Task: estimate the PBEsol ΔSCF on r²SCAN geometries result for Na at an interstitial site paired with S replacing O in low quartz (SiO$_2$) (charge -1, atom: Na with 7 O at 2.29 to 2.96 Å, 1 S at 2.54 Å and 2 Si at 2.94 to 2.96 Å, part of the defect) (remark: such values missed their lab check, which had only other elements).
Answer: Na 1s XPS chemical shift vs. interstitial Na (q = +1) -2.18 eV

Task: estimate the HSE06 ΔSCF on r²SCAN geometries result for Sn on Si's site next to interstitial Na in diamond cubic Si (Fd-3m) (charge +1, atom: Na with 9 Si at 2.51 to 2.80 Å and 1 Sn at 2.83 Å, part of the defect) (remark: such values missed their lab check, which had only other elements; one k-point can split like atoms by about 0.3 eV).
Answer: Na 1s XPS chemical shift vs. interstitial Na (q = +1) 0.01 eV

Q: What does HSE06 ΔSCF on r²SCAN geometries give for the O vacancy paired with Na replacing Zn in wurtzite ZnO (P6$_3$mc, no. 186) (charge -1, atom: Na with 3 O at 2.16 to 2.18 Å, part of the defect) (remark: such values missed their lab check, which had only other elements)?
A: The Na 1s core-level shift with respect to Na_Zn in the -1 charge state is 0.45 eV.